{"compound": "Al4Au3", "space_group": "I-43d, no. 220", "method": "DFT (PBE)", "calculated band gap [eV]": 0.00}
{"compound": "lead metatantalate", "space_group": "P4/mmm, no. 123", "system": "non-spin-polarized", "method": "r2SCAN meta-GGA", "energy of formation [eV/atom]": -2.73}
{"compound": "Br3KV", "space_group": "P6_3/mmc, no. 194", "method": "r²SCAN linear response", "Curie-Weiss temperature by linear response [K]": -377}
{"compound": "sodium hexafluorotantalate", "space_group": "R-3, no. 148", "method": "r2SCAN meta-GGA", "net moment [μB/atom]": 0.00}
{"compound": "MoFeBe", "space_group": "Cmcm", "method": "r2SCAN meta-GGA", "energy of formation [eV/atom]": -0.07}
{"compound": "elpasolite Cl6Cs2NaSm", "method": "r²SCAN+rVV10", "remark": "4f moments left out", "net moment [μB/atom]": 0.00}
{"compound": "CuHfKTe3", "space_group": "Cmcm, no. 63", "method": "HSE06 hybrid DFT", "calculated band gap [eV]": 0.32}
{"compound": "Na4O24Ti11", "space_group": "P2_1/m, no. 11", "method": "r²SCAN+rVV10", "net moment [μB/atom]": 0.00}
{"compound": "BeF4LiRb", "space_group": "P31c, no. 159", "method": "HSE06 hybrid DFT", "calculated least direct gap [eV]": 9.16}
{"compound": "I2OTa", "space_group": "C2/m, no. 12", "method": "HSE06+D3", "energy of formation [eV/atom]": -1.37}
{"compound": "Fr2PoSe4", "space_group": "Cmcm, no. 63", "method": "r²SCAN+rVV10", "volume [Å³/atom]": 37.2}
{"compound": "GaGe2La2", "space_group": "Immm, no. 71", "method": "r2SCAN meta-GGA", "net moment [μB/atom]": 0.07}
{"compound": "ullmannite (nickel antimonide sulfide)", "method": "r2SCAN meta-GGA", "net moment [μB/atom]": 0.00}
{"compound": "Cs4SnF6", "space_group": "Imm2", "method": "r²SCAN+rVV10", "net moment [μB/atom]": 0.00}
{"compound": "Na2MnTeO6", "space_group": "P-31c", "method": "r²SCAN+rVV10", "density [g/cm³]": 4.60, "energy above competing phases [meV/atom]": -64, "cohesive energy [eV/atom]": 4.34}
{"compound": "CuLi3O5Sb", "space_group": "P-1, no. 2", "method": "r2SCAN meta-GGA", "volume [Å³/atom]": 9.6}